Computed values

bare Cu(111) surface relative to amorphous HfO2 with 6.7 OH nm⁻², initial uptake of HfI4 after the inhibitor (dimethylamino)trimethylsilane (100 Pa; a full layer wherever it stays), partial pressure of the precursor: 10 Pa; transition-state theory on optB88-vdW//r2SCAN+rVV10 (no better than guessing on published processes) (remark: r2SCAN+rVV10 missed its lab check on sticking probabilities; first steps on ideal surfaces, not a film's selectivity; one patch of a glass that a learned potential made; this approach missed its lab check on selectivity; uptake on Cu(111) may be too high; uptake on HfO2 is rough); log10 of the uptake rate on Cu(111) over that on HfO2 (150 °C): 5.2; log10 of the uptake rate on Cu(111) over that on HfO2 (250 °C): 5.3